Computed values

Q: What does r2SCAN ΔSCF on r2SCAN+rVV10 geometries give for an F atom (bonded to Mg of the surface) of reacted CF2 (split into CO (with O from the slab, on Mg) and 2 × F (on Mg)) on bare MgO(100) (coverage 0.71 per nm²) (remark: its lab check passed, but had no case like this; other products may be lower)?
A: The core-level F 1s binding energy (from the vacuum level of the adsorbate-free surface, calibrated to one measured line) is 686.89 eV.

Task: estimate the scalar-relativistic LDA result for an isolated system of one neutral fluorine atom and one neutral iodine atom (lowest electronic state found, relative to the separated-atom limit) (remark: not checked against measurements).
Answer: interaction energy (0.2 Å apart) 8646.1 eV, interaction energy (0.25 Å apart) 5321.3 eV, interaction energy (0.3 Å apart) 3512.3 eV, interaction energy (0.35 Å apart) 2445.1 eV, interaction energy (0.4 Å apart) 1749.6 eV and interaction energy (0.45 Å apart) 1265.4 eV

Task: estimate the harmonic transition-state theory on rev-vdW-DF2 result for CCHCHC(a) → 2 CHC(a) over the N/Ti-terminated TiN(100) facet (remark: this method missed its lab check on barriers; a much lower path may exist).
Answer: log10 of the forward rate constant in s⁻¹ (200 °C) -5.2, log10 of the forward rate constant in s⁻¹ (300 °C) -1.5, log10 of the forward rate constant in s⁻¹ (400 °C) 1.2 and log10 of the backward rate constant in s⁻¹ (300 °C, per site at unit coverages) 3.8

Task: estimate the transition-state theory on ωB97M-V//r2SCAN+rVV10 result for dicarbonyl(cyclopentadienyl)(ethyl)ruthenium adsorbed on a full inhibitor layer of acetic acid (bound by AcOH + NH2* → C2H3O2* + NH3; 4.3 per nm²) on amorphous Si₃N₄ film surface with NH₂ and NH site densities of 4.3 and 4.3 nm⁻², respectively (1.16 nm² supercell) (remark: not checked against measurements; one patch of a glass that a learned potential made; the slab has a lower form; with estimated vibrations).
Answer: Arrhenius activation energy of molecular desorption (250 °C) 0.82 eV, log10 of the rate constant of molecular desorption in s⁻¹ (150 °C) 8.1, log10 of the rate constant of molecular desorption in s⁻¹ (250 °C) 10.0 and log10 of the rate constant of molecular desorption in s⁻¹ (350 °C) 11.3

Q: What does RPBE ΔSCF on r2SCAN+rVV10 geometries give for a C atom (bonded to 3 H and C) of intact adsorbed acetic acid on Ru(0001), with a quarter layer of O in hcp hollows (2×2) (coverage 0.99 per nm²) (remark: the hole is probably overscreened in this small cell)?
A: The core-level C 1s binding energy (from the Fermi level, calibrated to one measured line) is 285.77 eV.

Task: estimate the r²SCAN result for the (C_Si–V_Si) defect complex in Si (lowest-energy configuration for each charge state).
Answer: relaxation volume (charge +1, Fermi level at the valence band top) -23.8 Å³, relaxation volume (charge +1, Fermi level at the conduction band bottom) -26.6 Å³, slope of the formation energy with tensile biaxial strain in the (001) plane (charge +1, Fermi level at the valence band top) 182 meV/%, slope of the formation energy with tensile strain under uniaxial stress along [110] (charge +1, Fermi level at the valence band top, minimum over orientations) 12 meV/% and slope of the formation energy with tensile strain under uniaxial stress along [110] (charge +1, Fermi level at the valence band top, maximum over orientations) 159 meV/%

Q: What does HSE06 give for substitutional O₂ on the S site in freestanding single-layer 1T-HfS₂ (remark: not checked against measurements)?
A: The formation energy when neutral (from O2 gas and α-S) is -3.28 eV.

Task: estimate the r²SCAN result for a Ga dangling bond back-bonded to three N atoms near the Al₂SiO₅/GaN(0001) interface (0.8 Å inside GaN from interface 1, Al₂SiO₅/GaN on the (0001) Ga face) (remark: one site in one model; the same calculation in HSE06 failed its lab check on Si and SiC).
Answer: transition level above valence band of GaN (+1/0) 2.23 eV

Q: What does r2SCAN-D4//ωB97X-D3(BJ) give for the gas-phase dissociative ionization e⁻ + Hf(MeCp)Me(OMe) → Hf(MeCp)Me⁺ + OCH3 + 2 e⁻ (remark: not checked against measurements)?
A: The thermochemical threshold energy at 0 K is 11.00 eV.

Q: What does HISS + one-dimensional multiphonon theory with HSE06 coupling give for Ni on Ga's site in zinc-blende GaAs [F-43m] (net spin 2 μB at charge -1 and 1 μB at charge -2) (remark: other routes probably dominate; such values missed their lab check badly, and real capture can be far faster)?
A: The direct multiphonon capture cross-section at 300 K (electron capture at charge -1) is 1.5e-20 cm².

Task: estimate the r2SCAN-D4/SMD//B3LYP-D4 result for Si–O bond cleavage in Si(OH)₃-OSiH₃ (a cluster model of SiO₂) by OH⁻ in aqueous solution (plus 2 explicit H2O, etchant conc. 1 M, proceeding associatively) (remark: this method missed its lab check).
Answer: Gibbs energy of the reactant complex relative to the separated reactants (25 °C) -28.6 kJ/mol, Gibbs energy of the first transition state relative to the separated reactants (Si-O forms, 25 °C) 21.1 kJ/mol, Gibbs energy of the intermediate relative to the separated reactants (adduct, 25 °C) -5.3 kJ/mol, Gibbs energy of the second transition state relative to the separated reactants (Si-O breaks, 25 °C) 11.7 kJ/mol and Gibbs energy of the product complex relative to the separated reactants (25 °C) -36.6 kJ/mol

Task: estimate the PBEsol + Boltzmann transport with electron-phonon scattering result for In [I4/mmm] (remark: the same calculation in r2SCAN missed its lab check on Hall coefficients for a constant mean free path; the functionals disagree on the Hall coefficient's sign).
Answer: ordinary weak-field Hall coefficient at 295 K (negative if electron-like) (field along a) -0.033 ×10⁻¹⁰ m³/C, ordinary weak-field Hall coefficient at 295 K (negative if electron-like) (field along c) 0.314 ×10⁻¹⁰ m³/C, ordinary weak-field Hall coefficient at 295 K (negative if electron-like) (averaged over directions) 0.083 ×10⁻¹⁰ m³/C and phonon-limited Hall mobility at 295 K (from the means over directions) 1.2 cm²/(V s)

Q: What does LAK on r2SCAN geometries give for a Zn atom (neighbours O at 1.90, 1.92 and 2.01 Å; nearest metal Ga at 2.83 Å; 2.14 Å from the defect) at an O vacancy (charge +1; the missing O was bonded to 1 Ga and 3 Zn; nearest metals Ga at 1.8 Å, Zn at 1.9 Å, Zn at 2.1 Å, Zn at 2.6 Å and Zn at 3.3 Å) in amorphous In-Ga-Zn oxide (In:Ga:Zn = 1:3:6) (remark: not checked against measurements; a learned potential made the glass; the isotropic part lacks core polarization; this form is never the stable one in HSE06)?
A: The isotropic ⁶⁷Zn hyperfine coupling is 17.2 MHz, the principal ⁶⁷Zn hyperfine value (smallest in size) is 9.9 MHz, the principal ⁶⁷Zn hyperfine value (middle in size) is 13.7 MHz and the principal ⁶⁷Zn hyperfine value (largest in size) is 27.9 MHz.

Task: estimate the optB88-vdW//r2SCAN+rVV10 result for the reaction O-H* + Hf(MeCp)2Me(OMe) → O-Hf(MeCp)2Me* + MeOH (Hf(MeCp)2Me(OMe) = methoxo(methyl)bis(methylcyclopentadienyl)hafnium) at a full inhibitor layer of acetic acid (bound by AcOH + OH* → C2H3O2* + H2O; 6.7 per nm²), less one molecule per cell, on a-HfO₂ with a surface OH coverage of 6.7 per nm² (1.19 nm² supercell) (remark: not checked against measurements; a surface atom is drawn up, over an unknown barrier; an unconfirmed saddle; one patch of a glass that a learned potential made).
Answer: transition-state energy (relative to the separated reactants) 0.40 eV, activation barrier (from the adsorbed state) 1.44 eV and shift of the transition-state energy by the inhibitor (inhibited less uninhibited surface, each at its best site) 1.16 eV

Task: estimate the r2SCAN-D4//ωB97X-D3(BJ) result for the gas-phase ion-pair formation e⁻ + InMe(PH3) → In(PH3)⁺ + CH3⁻ + e⁻ (remark: not checked against measurements).
Answer: thermochemical threshold energy at 0 K 7.47 eV

Q: What does optB88-vdW on rev-vdW-DF2 geometries give for an ordered monolayer of the amine C18H39N (R-NH2 → RNH2*, R = octadecyl) on clean Co(0001) single-crystal surface (remark: not checked against measurements; a small difference, which magnifies errors)?
A: The reaction energy per added molecule (on going from 3.81 to 4.76 per nm², negative if favourable) is -2.8 eV and the reaction energy per added molecule (on going from 4.76 to 5.44 per nm², negative if favourable) is -2.5 eV.

Task: estimate the r2SCAN+rVV10 result for beryllium-doped ZnO, hexagonal BN-like polymorph with planarity enforced, 50% cation-site doping (unstressed, disorder represented by a single Zn₂₄Be₂₄O₄₈ quasirandom cell).
Answer: volume per cation site 18.94 Å³ and c/a ratio 1.584

Task: estimate the harmonic transition-state theory on RPBE//rev-vdW-DF2 result for the C₂H₄* → CH₂CH* + H* step on the Si-terminated PtSi(011) slab (axes b < a < c).
Answer: log10 of the forward rate constant in s⁻¹ (200 °C) -5.0, log10 of the forward rate constant in s⁻¹ (300 °C) -1.8, log10 of the forward rate constant in s⁻¹ (400 °C) 0.4, log10 of the backward rate constant in s⁻¹ (300 °C, per site at unit coverages) -0.7 and log10 of the reaction probability per collision from the gas (300 °C) -8.0

Task: estimate the r2SCAN+rVV10 result for wurtzite GaN with 25% Y on the cation sublattice (unstressed, disorder represented by a single Ga₃₆Y₁₂N₄₈ quasirandom cell) (remark: not checked against measurements).
Answer: longitudinal sound speed along c at open circuit 6.85 km/s

Q: What does r²SCAN give for β-Ga2O3 (C2/m) with Tl on 8.33% of the Ga sites (3.2×10²¹ cm⁻³) (periodic array of neutral dopants, site beside 6 O, at the undoped r2SCAN lattice, site symmetry m, no spin-orbit coupling) (remark: not checked against measurements)?
A: The calculated band gap of the undoped host is 2.965 eV and the calculated gap between the doped cell's filled and empty bands (at the sampled k-points) is 2.678 eV.

Q: What does r²SCAN give for a Ga atom (bonded to 4 O; 3.69 Å from the defect) at an O vacancy holding one H (charge -1; as H on metal; the missing O was bonded to 1 In, 1 Ga and 2 Zn; nearest metals Zn at 1.9 Å, Zn at 1.9 Å, In at 2.5 Å, Ga at 2.9 Å and In at 3.4 Å) in amorphous In-Ga-Zn-O (In:Ga:Zn = 1:1:2) (remark: such values missed their lab check; a learned potential made the glass; it may ionize in a larger cell; metals trap two of the electrons, and in HSE06 such forms are almost never as stable as charge +1; includes a lasting rearrangement of the glass)?
A: The quadrupole coupling C_Q of ⁷¹Ga is 20.9 MHz and the field-gradient asymmetry η is 0.28.

Q: What does LAK ΔSCF on r2SCAN geometries give for a Zn atom (neighbours O at 1.86, 2.06 and 2.08 Å; H at 1.59 Å; nearest metal In at 2.96 Å; 1.59 Å from the defect) at interstitial H (charge -1; as H on metal; nearest metals Zn at 1.6 Å, Zn at 1.7 Å, In at 3.3 Å, Zn at 3.4 Å and Zn at 3.4 Å) in a-InGaZnO₄ at a low density of 5.24 g/cm³ (remark: not checked against measurements; a learned potential made the glass; usually not the lowest form at this charge; without the cell's charged background, about 0.2 eV higher per unit of positive charge)?
A: The core-level Zn 2p binding-energy shift (relative to its element's mean in the defect-free film) is -0.01 eV.

Q: What does transition-state theory on ωB97M-V//r2SCAN+rVV10 give for pinacolborane adsorbed on methylated amorphous SiO₂ with 2.8 × 10¹⁴ Si-CH₃/cm² and 1.4 × 10¹⁴ OH/cm² (SiOCH model) (1.45 nm² supercell, gas pressure 10 Pa) (remark: not checked against measurements; one patch of a glass that a learned potential made; the slab may have a lower form)?
A: The log10 of the equilibrium fractional coverage by the intact molecule, ignoring reactions (250 °C) is -6.1.

Q: What does RPBE//rev-vdW-DF2 give for the reaction Cu(hfac)(vtms)* → Cu(vtms)* + hfac* on Al-terminated θ-CuAl2(001) (hfac: hexafluoroacetylacetonate, vtms: vinyltrimethylsilane, SiC5H12) (remark: this method puts whole depositions too far uphill; the surface itself rearranges)?
A: The reaction energy (each species adsorbed separately) is -1.00 eV.

Task: estimate the PBEsol on r2SCAN geometries result for Ag interstitial in a-TaN (geometry-optimized from the largest cavities, site average) (remark: the same calculation in r2SCAN missed its lab check; a learned potential made the glass; the glass settled further at some sites; single hops understate the barrier to diffusion).
Answer: barrier of the easiest single hop 2.79 eV and solution energy at the easiest hop's saddle (against bulk Ag) 4.25 eV

Q: What does r²SCAN give for interstitial H in amorphous In-Ga-Zn oxide (In:Ga:Zn = 1:3:2) (charge -1, as a hydroxyl whose O is bonded to Ga at 1.85 Å, Zn at 2.00 Å, with the next O 1.83 Å from H) (remark: a learned potential made the glass; this method's wavenumbers just missed their lab check)?
A: The harmonic O-H stretch wavenumber is 3364 cm-1, the O-H bond length is 0.983 Å and the Bader charge of H is 0.62 e.

Q: What does ωB97M-V/SMD//B3LYP-D4 with no outer waters give for the aqueous equilibrium [Cr(H2O)6]³⁺ + C2H2N3⁻ ⇌ [Cr(C2H3N3)(OH)(H2O)4]²⁺ + H2O (ligand, in any protonation state: 1,2,4-triazole) (remark: this method missed its lab check; the method's mean absolute error on like measurements is 8.1 log units)?
A: The log10 of the binding constant at 25 °C is 21.2 and the standard Gibbs energy of reaction at 25 °C is -121.0 kJ/mol.

Q: What does harmonic transition-state theory on r2SCAN+rVV10//rev-vdW-DF2 give for the decomposition of adsorbed SiI₃OC(CH₃)(CHC(CH₃)(O)) to adsorbed acetylacetonate and adsorbed SiI₃ on the silicon-terminated (011) surface of IrSi (indexed with b < a < c) (acac: acetylacetonate) (remark: the same calculation in rev-vdW-DF2 missed its lab check on barriers; a lower, chelated state may have been missed; only an estimate, as no saddle converged; further bonds break past the saddle)?
A: The log10 of the forward rate constant in s⁻¹ (200 °C) is 2.0, the log10 of the forward rate constant in s⁻¹ (300 °C) is 3.8 and the log10 of the forward rate constant in s⁻¹ (400 °C) is 5.1.

Task: estimate the HSE06 on r2SCAN geometries result for an In atom (bonded to 6 O at 2.08 to 2.53 Å) in amorphous In-Ga-Zn oxide (In:Ga:Zn = 3:1:2) (defect-free, quenched sample 3) (remark: such values missed their lab check, which had only other elements; a learned potential made the glass).
Answer: quadrupole coupling C_Q of ¹¹⁵In 218 MHz

Q: What does scalar-relativistic r2SCAN give for an isolated system of one neutral lithium atom and one neutral silicon atom (lowest electronic state found, unrestricted calculation)?
A: The expectation value of S² (0.25 Å apart) is 0.76, the expectation value of S² (0.3 Å apart) is 0.78, the expectation value of S² (0.35 Å apart) is 0.78, the expectation value of S² (0.4 Å apart) is 0.78, the expectation value of S² (0.45 Å apart) is 0.78 and the expectation value of S² (0.5 Å apart) is 0.78.

Q: What does DD-r2SCAN give for the (Ge_Al–V_O) defect complex in sapphire (Al₂O₃) (lowest-energy configuration for each charge state) (remark: not checked against measurements)?
A: The lowest principal value of the elastic dipole (positive if it expands the crystal) (charge +1, Fermi level at the valence band top) is -5.2 eV, the middle principal value of the elastic dipole (positive if it expands the crystal) (charge +1, Fermi level at the valence band top) is 2.3 eV and the highest principal value of the elastic dipole (positive if it expands the crystal) (charge +1, Fermi level at the valence band top) is 7.1 eV.

Task: estimate the r2SCAN + a Boltzmann size-effect model result for ReBe2 [P63/mmc] ((0001) top surface, current in that plane and perpendicular to [11-20], single crystal with fully diffuse surfaces) (remark: not checked against measurements; its bulk resistivity comes from a calculation that missed its lab check).
Answer: square-wire resistivity at 295 K (5 nm wide) 37.7 μΩ cm, square-wire resistivity at 295 K (10 nm wide) 27.2 μΩ cm and square-wire resistivity at 295 K (20 nm wide) 22.0 μΩ cm